According to r²SCAN, Sc3LaO6 (Ia-3) has a net spin moment of 0.0 μB/atom. According to r2SCAN+rVV10, InCu5Te4 (P-1) has a net spin moment of 0.0 μB/atom. At the r²SCAN level, BaNi2Fe2N4 (P21/m) (remark: the magnetic order is undecided) shows a net spin moment of 0.1 μB/atom. According to r²SCAN, Ba2AgAu6 (C2) has a net spin moment of 0.0 μB/atom. At the r²SCAN level, Mo9Ge (P42/mmc) shows a net spin moment of 0.0 μB/atom. At the r2SCAN+rVV10 level, VFeCuSe4 (Imma) shows a net spin moment of 0.6 μB/atom. According to r2SCAN+U, CoMgCu4CsF18 (Pmmm) has a net spin moment of 0.0 μB/atom. According to r2SCAN+rVV10, SnRuTeO7 (P21/c) has a net spin moment of 0.0 μB/atom. According to HSE06, OsScBiKO6 (P2_1) has a net spin moment of 0.0 μB/atom. At the r2SCAN+rVV10 level, IrMoO5 (P-1) (remark: the magnetic order is undecided) shows a net spin moment of 0.0 μB/atom. At the r²SCAN level, KF (Amm2) shows a net spin moment of 0.0 μB/atom. According to r²SCAN, ZrMgO3 (R3c) has a net spin moment of 0.0 μB/atom. According to r²SCAN, SiBI7 (R3) has a net spin moment of 0.0 μB/atom. According to r2SCAN+rVV10, AlBiSe2F4 (P-1) has a net spin moment of 0.0 μB/atom. At the r²SCAN level, CoZrGe (P-62m) shows a net spin moment of 0.0 μB/atom. At the HSEsol level, TiLi3CsS4 (P-43m) shows a net spin moment of 0.0 μB/atom. According to r²SCAN, LiYO2 (Pnma) has a net spin moment of 0.0 μB/atom. At the r2SCAN+rVV10 level, chalcopyrite SnZnN2 shows a net spin moment of 0.0 μB/atom. According to r²SCAN, Mo2SrO6 (Pbcn) (remark: the magnetic order is undecided) has a net spin moment of 0.2 μB/atom. According to r²SCAN, CoNi2S6 (Pnnm) has a net spin moment of 0.0 μB/atom. According to r2SCAN+rVV10, Rh3SbTe5 (P212121) has a net spin moment of 0.0 μB/atom. At the r²SCAN level, Y2Sr2Se5 (Cmcm) shows a net spin moment of 0.0 μB/atom. At the r²SCAN level, Cr3TiHfAs5 (R3m) shows a net spin moment of 0.0 μB/atom. At the r²SCAN level, GaFe5Ge2 (I4/mmm) shows a net spin moment of 1.7 μB/atom. According to r²SCAN, TaBa2O5 (P1) (remark: the magnetic order is undecided) has a net spin moment of 0.0 μB/atom. At the HSE06+D3 level, HfCoS3 (P2_1/m) (remark: the magnetic order is undecided) shows a net spin moment of 0.0 μB/atom. According to r²SCAN, PdDy2GeO6 (P4_2/mnm) (remark: 4f moments left out) has a net spin moment of 0.0 μB/atom. According to r²SCAN, SrZrAs2 (R-3m) has a net spin moment of 0.0 μB/atom. According to r2SCAN+U, Mg6Ti2O9 (C2/m) has a net spin moment of 0.0 μB/atom. At the r²SCAN level, PtMn2SrTe6 (C2/m) (remark: the magnetic order is undecided) shows a net spin moment of 0.0 μB/atom. At the r2SCANh level, BaB5O7N (P21) shows a net spin moment of 0.0 μB/atom. According to r²SCAN, PtMgCa4Si2 (I4/mcm) has a net spin moment of 0.0 μB/atom.